{"compound": "Ni2AgSn4", "space_group": "R-3m", "method": "AM05", "N(E) within ~0.4 eV of EF [states/eV per atom]": 0.368}
{"compound": "BaPdZnSb₂", "space_group": "Cmme, No. 67", "method": "r²SCAN", "N(E) within ~0.4 eV of EF [states/eV per atom]": 0.276}
{"compound": "Co₂Pt₂Ni₃", "space_group": "C2/m, No. 12", "method": "PET-OMat-S (machine-learned potential)", "isotropic shear modulus μ (Hill approximation) [GPa]": 87.88, "E_Hill [GPa]": 225.8, "polycrystalline Poisson's ratio ν (Hill average)": 0.285, "longitudinal sound velocity vl (polycrystalline) [km/s]": 4.706, "aggregate shear-wave velocity VS [km/s]": 2.581, "Debye temperature ΘD from the average sound velocity [K]": 371.1}
{"compound": "beta1-Cu₃Al", "space_group": "Fm-3m, No. 225", "system": "Zr_Al, 1 of 8 replaced", "method": "MS-PBEl", "remark": "doubtful: it includes the strain energy of another functional's geometry", "substitution energy [eV]": 1.24}
{"compound": "lithium azide (LiN₃)", "space_group": "C2/m, No. 12", "system": "(0 1 0) slab, slab thickness = 9.9 Å", "method": "r²SCAN", "surface energy σ [J m-2]": 0.25}
{"compound": "GeTe₂", "space_group": "I-42d, No. 122", "system": "B_Ge, 1 of 16 replaced", "method": "GGA-PBEsol", "remark": "doubtful: the k-mesh, or the interpolation on it, may be too coarse", "a [Å]": 5.695, "cell length c [Å]": 11.28, "change in average atomic volume [%]": -3.663}
{"compound": "trilayer nickelate La₄Ni₃O₈", "system": "Te_Ni (site 2 of 2), 1 of 6 replaced", "method": "mTASK", "N(E) within ~0.4 eV of EF [states/eV per atom]": 0.133, "spin polarization near EF [%]": -22.76, "net spin magnetisation per cell [μB]": 4.027, "largest local spin magnetic moment μ_spin [μB]": 0.937}
{"compound": "ZrTiFe₂H₂", "space_group": "C2/m, No. 12", "method": "PET-OMat-S (machine-learned potential)", "aggregate shear-wave velocity VS [km/s]": 2.986, "Debye temperature ΘD from the average sound velocity [K]": 455.9}
{"compound": "Y₂CrMnO₆", "space_group": "P2₁/c, No. 14", "method": "HSEsol", "remark": "not the ground state", "calculated maximum bandgap in the neighbourhood of the Fermi energy [eV]": 2.216, "calculated energy separation between the highest filled and lowest empty states [eV]": 2.216, "largest local spin magnetic moment μ_spin [μB]": 3.458}
{"compound": "Y₂PdGa", "space_group": "P4/mmm, No. 123", "method": "r²SCAN", "a [Å]": 3.525, "cell length c [Å]": 7.131}
{"compound": "MnNi3Se4", "space_group": "P-43m", "system": "S substituting for Se, 1 in 16", "method": "GGA-PBEsol", "substitution energy [eV]": -0.46}
{"compound": "InSbSe2", "space_group": "R-3m", "method": "GGA-PBEsol", "isotropic shear modulus μ (Hill approximation) [GPa]": 22.50, "E_Hill [GPa]": 58.12, "elastic stiffness coefficient c11 [GPa]": 81.12, "elastic stiffness coefficient c12 [GPa]": 26.68, "elastic stiffness coefficient c13 [GPa]": 38.55, "elastic stiffness coefficient c33 [GPa]": 52.90}
{"compound": "KIrS₂", "space_group": "R-3m, No. 166", "system": "V_K×, 28-atom cell, μi = μi(pure element)", "method": "GGA-PBEsol", "E_f [eV]": 1.77}
{"compound": "Ru₃Ir", "space_group": "Pmmn, No. 59", "system": "(1 0 0) slab, slab thickness = 8.5 Å", "method": "r²SCAN", "N(E) within ~0.2 eV of EF [states/eV per atom]": 1.049}
{"compound": "HfTi₂VO₈", "space_group": "Immm, No. 71", "system": "(0 0 1) slab, slab thickness = 9.9 Å", "method": "HSE", "largest local spin magnetic moment μ_spin [μB]": 0.855}
{"compound": "TiCu₄ZnAl₂", "space_group": "P4/mmm, No. 123", "system": "Ga_Zn, 1 of 4 replaced", "method": "r²SCAN", "N(E) within ~0.4 eV of EF [states/eV per atom]": 0.376}
{"compound": "Ta₃VN₄", "space_group": "P-6m2, No. 187", "system": "(11-20) slab, slab thickness = 7.2 Å", "method": "GGA-PBEsol", "magnetization M [μB/atom]": 0.05}
{"compound": "CdSnZn₂Te₄", "space_group": "I-4, No. 82", "system": "(1 0 0) slab, slab thickness = 13.0 Å", "method": "HISS+SOC", "remark": "doubtful: the cells may differ in a second way, such as a distortion that only some of them made, so their differences needn't come from the stated change", "calculated VBM–CBM gap [eV]": 1.42}
{"compound": "CmPd₃", "space_group": "Pm-3m, No. 221", "system": "V_Pd×, 32-atom host supercell", "method": "GGA-PBEsol", "net spin magnetisation per cell [μB]": 0.000, "largest local spin magnetic moment μ_spin [μB]": 6.611}
{"compound": "ScZrRuIn", "space_group": "P4mm, No. 99", "system": "(1 1 0) slab, slab thickness = 4.5 Å", "method": "GGA-PBEsol", "calculated VBM–CBM gap [eV]": 0.00}
{"compound": "CsCl-type RuAl", "system": "As_Ru, 1 of 16 replaced", "method": "rev-vdW-DF2", "N(E) within ~0.4 eV of EF [states/eV per atom]": 0.625}
{"compound": "Cu₄TiTe₄", "space_group": "I-42m, No. 121", "system": "Bi_Te, 1 of 16 replaced", "method": "r²SCAN", "a [Å]": 5.947, "cell length c [Å]": 12.12, "average nearest-neighbor distance at the 5-coordinate dopant site [Å]": 2.669, "change in average atomic volume [%]": 0.230}
{"compound": "hcp Ni", "space_group": "P6₃/mmc, No. 194", "system": "(10-11) slab, slab thickness = 9.4 Å", "method": "TASK", "magnetization M [μB/atom]": 0.75}
{"compound": "WTa₅Nb", "space_group": "Cm, No. 8", "method": "PET-MAD-S 1.6 (machine-learned potential)", "isotropic shear modulus μ (Hill approximation) [GPa]": 39.31, "E_Hill [GPa]": 107.9, "highest zone-center phonon frequency of the computed cell [cm^-1]": 161.7, "ΔH_mix relative to WNb₆ (C2/m) and WTa₆ (C2/m) [meV atom⁻¹]": -3.768, "polycrystalline Poisson's ratio ν (Hill average)": 0.373, "longitudinal sound velocity vl (polycrystalline) [km/s]": 3.504}